First-principles data

DFT-HSE06 gives Li2SnSTe2 in P3m1 a lowest optical phonon at the zone centre (negative if imaginary) of 29.99 cm⁻¹.
DFT-PBEsol predicts that Ba2CoO3 in Immm has a lowest optical phonon at the zone centre (negative if imaginary) of 84.86 cm⁻¹.
DFT-r2SCAN gives Au2AgPdIn2 in P-4m2 a lowest optical phonon at the zone centre (negative if imaginary) of 58.05 cm⁻¹.
DFT-PBEsol gives In₂Ga₂S₅Se in C2, no. 5 (-4.5% axial strain along [100] at fixed cross-section) a lowest optical phonon at the zone centre (negative if imaginary) of 56.73 cm⁻¹.
DFT-r2SCAN predicts that Ag₂Au₂SnPbO₄ in C2, no. 5 (under biaxial strain of +1% in the (001) plane, other dimensions fixed) has a lowest optical phonon at the zone centre (negative if imaginary) of 25.03 cm⁻¹, a mean electronic relative permittivity of 7.565 and a long-wavelength refractive index (mean over directions) of 2.750.
DFT-PBEsol predicts that NbMoAs₂ in Imm2, no. 44 has a lowest optical phonon at the zone centre (negative if imaginary) of 140.8 cm⁻¹, an electron-phonon coupling constant λ of 0.303 and an electrons' mean free path at 300 K of 7.690 nm.
DFT-HSE06 predicts that LaYCo in Immm has a lowest optical phonon at the zone centre (negative if imaginary) of 53.41 cm⁻¹.
DFT-PBEsol gives La₆Cu₃Ni in Amm2, no. 38 (uniaxial strain ∥ [010]: +0.5%) a lowest optical phonon at the zone centre (negative if imaginary) of -34.87 cm⁻¹.
DFT-PBEsol gives LuCoH₆ in R-3m, no. 166 ((0001)-plane biaxial strain: +0.75%) a lowest optical phonon at the zone centre (negative if imaginary) of 66.03 cm⁻¹, a mean electronic relative permittivity of 9.523, a long-wavelength refractive index (mean over directions) of 3.086 and a birefringence (extraordinary less ordinary index) of 0.156.
DFT-PBEsol gives zinc oxide (ZnO) in R3m, no. 160 (uniaxial strain ∥ [0001]: +1.5%) a lowest optical phonon at the zone centre (negative if imaginary) of 76.33 cm⁻¹.
DFT-r2SCAN predicts that TiMo₂TaSi₄ in Pmm2, no. 25 (uniaxial strain ∥ [010]: +1.5%) has a lowest optical phonon at the zone centre (negative if imaginary) of 71.76 cm⁻¹.
PET-OMat-S (machine-learned potential) predicts that Ge₄C in R3m, no. 160 (under biaxial strain of +3% in the (0001) plane, other dimensions fixed) has a lowest optical phonon at the zone centre (negative if imaginary) of 50.43 cm⁻¹.
PET-OMat-S (machine-learned potential) predicts that Hf₂WPd in P4/mmm, no. 123 (uniaxial strain ∥ [110]: +1.5%) has a lowest optical phonon at the zone centre (negative if imaginary) of 83.59 cm⁻¹.
PET-OMAD-S (machine-learned potential) predicts that 2H-silicon carbide in P6₃mc, no. 186 (+1.2% shear deformation between [11-20] and [1-100]) has a lowest optical phonon at the zone centre (negative if imaginary) of 257.2 cm⁻¹.
DFT-HSE06 predicts that Pd₇Li in Fm-3m, no. 225 (constrained to the Pd₇Ni lattice) has a lowest optical phonon at the zone centre (negative if imaginary) of 94.66 cm⁻¹.
DFT-PBEsol gives Ca₃YLu₂Ni₆ in Cmmm, no. 65 a lowest optical phonon at the zone centre (negative if imaginary) of 59.83 cm⁻¹.
PET-MAD-S 1.6 (machine-learned potential) predicts that Sn₅Ge₃Si₂ in Cm, no. 8 has a lowest optical phonon at the zone centre (negative if imaginary) of 51.30 cm⁻¹.
PET-OMAD-S (machine-learned potential) gives rhombohedral antimony in R-3m, no. 166 ((10-10)-plane biaxial strain: +3%) a lowest optical phonon at the zone centre (negative if imaginary) of 88.89 cm⁻¹.
DFT-PBEsol predicts that CaZrIr in P4/nmm, no. 129 has a lowest optical phonon at the zone centre (negative if imaginary) of 80.30 cm⁻¹.
DFT-PBEsol predicts that GeBiF₅ in C2/c, no. 15 (constrained to the SnBiF₅ lattice) has a lowest optical phonon at the zone centre (negative if imaginary) of -205.6 cm⁻¹, a mean electronic relative permittivity of 2.997 and a long-wavelength refractive index (mean over directions) of 1.731.
DFT-HSE06 gives AgRuGa in Pmmm, no. 47 a lowest optical phonon at the zone centre (negative if imaginary) of 66.31 cm⁻¹.
DFT-r2SCAN gives spinel MnV₂O₄ (remark: not the ground state; doubtful: the run may have ended in a false, metastable or unconverged electronic or spin state) a lowest optical phonon at the zone centre (negative if imaginary) of -1235 cm⁻¹.
rev-vdW-DF2 gives Ag₂CdHfS₂Te₂ in Fmm2, no. 42 a lowest optical phonon at the zone centre (negative if imaginary) of 19.35 cm⁻¹.
DFT-PBEsol predicts that CaP₄ in P2₁/c, no. 14 has a lowest optical phonon at the zone centre (negative if imaginary) of 71.39 cm⁻¹.